DFT results

Q: What does DFT-PBE give for a (110) slab of cubic aluminum phosphide (3.9 Å thick)?
A: The ionization potential is 6.05 eV.

Task: estimate the DFT-PBEsol result for lithium niobate-type magnesium titanate.
Answer: mass density 3.929 g/cm3, average nearest-neighbor distance ⟨d_NN⟩ 1.890 angstrom, lattice constant a 5.068 angstrom, cell length c 13.70 angstrom and average distance from Mg to its 6 nearest neighbors 2.093 angstrom
In the lab, MgTiO3 (R3c) shows a = 5.077, c = 13.716 Å (LiNbO3-type, quenched from 21 GPa and 1600 °C, measured at ambient pressure, powder X-ray diffraction). In the lab, MgTiO3 (hexagonal, R-3) shows a density of 3.91 g/cm³.

Q: What does PET-OMat-S (machine-learned potential) give for a (11-20) slab of rhombohedral VSiC2 (R3m) (6.2 Å thick)?
A: The surface energy is 2.09 J m-2.

Task: estimate the DFT-r2SCAN result for a (110) slab of tetragonal NiCuAl (I4mm) (6.2 Å thick).
Answer: computed energy band gap 0.00 eV

Task: estimate the DFT (LDA) result for Pt substituting for Ir (site 1 of 5) in Ru2Ir5Co5 (P3m1) (20% Pt).
Answer: electronic DOS in a window of about ±0.4 eV centered on the Fermi energy 1.218 states/eV per atom, spin polarization P close to the Fermi level -8.61 %, total spin magnetic moment of the cell 6.895 μ_B and largest atomic spin magnetic moment 1.671 μ_B

Q: What does DFT-PBEsol give for monoclinic CoNi2PdGe2Si2 (Pm) (remark: doubtful: it includes the strain energy of another functional's geometry)?
A: The CoNi3Ge2Si2–CoPd3Ge2Si2 mixing energy (Pm endmembers as reference) is 15.06 meV/atom.

Q: What does DFT-PBEsol give for the (001) surface of RhO2 (P42/mnm) (4.7 Å film) (remark: doubtful: it includes the strain energy of another functional's geometry)?
A: The surface energy is 2.42 J m-2.

Task: estimate the DFT-PBE result for a (100) slab of monoclinic Pt3Ni4 (C2/m) (16.0 Å thick).
Answer: average nearest-neighbor distance ⟨d_NN⟩ 2.529 angstrom, separation of the film's two opposite outermost atomic planes 15.27 angstrom and shortest nearest-neighbor distance 2.465 angstrom

Task: estimate the DFT-r2SCAN result for a (001) slab of titanium nitride (10.5 Å thick).
Answer: electronic DOS in a window of about ±0.2 eV centered on the Fermi energy 0.410 states/eV per atom

Q: What does DFT-PBE give for a neutral Nb-on-Ti antisite in TiNb2TaC4 (P2/m) (32-atom cell)?
A: The electronic DOS in a window of about ±0.4 eV centered on the Fermi energy is 0.343 states/eV per atom.

Q: What does SCAN give for trigonal TaNbC (P3m1)?
A: The electronic DOS in a window of about ±0.4 eV centered on the Fermi energy is 0.301 states/eV per atom.

Q: What does DFT-PBE give for tetragonal ordered ZnSi0.5Ge0.5P2 (I-4)?
A: The one-third of the trace of the high-frequency dielectric tensor is 11.34 and the orientationally averaged refractive index in the long-wavelength limit is 3.368.

Task: estimate the DFT-r2SCAN result for the neutral Al_Mo defect in hexagonal MoAl5 (P6322) (calculated in a cell of 48 atoms).
Answer: average outward breathing displacement of the defect's nearest neighbours 0.047 angstrom and largest displacement of a host atom 0.078 angstrom

Task: estimate the DFT-PBEsol result for a (110) slab of orthorhombic PtPdAuIn (Pmm2) (4.8 Å thick).
Answer: electronic DOS in a window of about ±0.2 eV centered on the Fermi energy 0.370 states/eV per atom

Task: estimate the DFT-PBEsol result for a (0001) slab of hexagonal Ni3Sn (6.3 Å thick) (remark: doubtful).
Answer: electronic DOS in a window of about ±0.2 eV centered on the Fermi energy 1.057 states/eV per atom

Q: What does DFT-PBEsol give for cubic Li3Au (Fm-3m)?
A: The electronic DOS in a window of about ±0.4 eV centered on the Fermi energy is 0.328 states/eV per atom.

Task: estimate the DFT-PBE result for monoclinic ordered Ga0.75Al0.25N (C2/m).
Answer: shortest nearest-neighbor distance 2.073 angstrom

Task: estimate the DFT-r2SCAN result for the neutral V_Lu defect in rhombohedral Lu2FeAl3 (R-3m) (calculated in a cell of 24 atoms).
Answer: electronic DOS in a window of about ±0.4 eV centered on the Fermi energy 0.610 states/eV per atom, spin polarization P close to the Fermi level -8.54 % and largest atomic spin magnetic moment 2.714 μ_B

Task: estimate the PBE+D3(BJ) result for the neutral V_Te defect (site 3 of 3) in monoclinic ordered BiSbSe1.5Te1.5 (Cm) (30-atom cell, μ_i = μ_i(pure element)).
Answer: defect formation energy 1.79 eV

Q: What does HSE06@PBE give for a sheet of HfSSe (C2/m) (3 layers)?
A: The CBM depth below vacuum is 4.71 eV.

Task: estimate the DFT-PBEsol result for a (010) slab of monoclinic ordered PtGe0.5Si0.5 (P21/m) (3.6 Å thick).
Answer: average nearest-neighbor distance ⟨d_NN⟩ 2.430 angstrom, separation of the film's two opposite outermost atomic planes 2.986 angstrom and shortest nearest-neighbor distance 2.395 angstrom

Q: What does r²SCAN+D3(BJ) give for rhombohedral BiSbSe2Te (R3m)?
A: The computed energy band gap is 0.54 eV.
Measurements on BiSbSe2Te (phase not stated) find a band gap of 0.3 eV (single crystal, approximate, bulk gap of topological insulator).

Q: What does DFT-PBE give for monoclinic ordered In0.25Ga0.25Al0.5N (Pm)?
A: The polycrystalline shear modulus in the Voigt-Reuss-Hill approximation is 92.90 GPa, the aggregate Young's modulus Y (VRH) is 235.0 GPa, the GaAlN2–InAlN2 mixing energy (Pmn21 endmembers as reference) is 20.52 meV/atom, the ν (Hill average) is 0.265, the theoretical Vickers hardness (H_v, empirical model) is 14.03 GPa and the aggregate compressional wave velocity V_P is 7.594 km/s.

Task: estimate the PW91 result for a (11-20) slab of rhombohedral In2NAs (R3m) (5.8 Å thick).
Answer: CBM depth below vacuum 4.51 eV

Task: estimate the SevenNet-l3i5 (machine-learned potential) result for the (001) surface of CrTe (Fm-3m) (14.3 Å film).
Answer: surface energy 0.40 J m-2

Task: estimate the MACE-MPA-0 (machine-learned potential) result for monoclinic Ca8SCl15 (Cm) (near configuration) (remark: doubtful: it includes the strain energy of another functional's geometry).
Answer: pair interaction energy (negative = attractive) -0.945 eV

Task: estimate the DFT-PBEsol result for the (100) surface of Mg4ZnO5 (C2/m) (12.9 Å film).
Answer: computed energy band gap 0.19 eV

Task: estimate the PW91 result for a (010) slab of orthorhombic TiNbGe2 (Cmmm) (9.4 Å thick).
Answer: WF 3.78 eV

Q: What does DFT-PBEsol give for a 2D sheet of ordered GeS0.5Se0.5?
A: The CBM depth below vacuum is 3.38 eV.

Task: estimate the WC result for orthorhombic Pb3CdSn2Te3Se3 (Amm2).
Answer: electronic DOS in a window of about ±0.4 eV centered on the Fermi energy 0.110 states/eV per atom

Task: estimate the DFT-PBEsol result for a (100) slab of orthorhombic VNbO4 (Imm2) (3.9 Å thick).
Answer: surface energy 0.46 J m-2

Task: estimate the DFT-PBE result for a neutral Te vacancy (next to 3 Mo) in WMoS2Te2 (P3m1) (24-atom cell).
Answer: total spin magnetic moment of the cell 0.000 μ_B and largest atomic spin magnetic moment 0.000 μ_B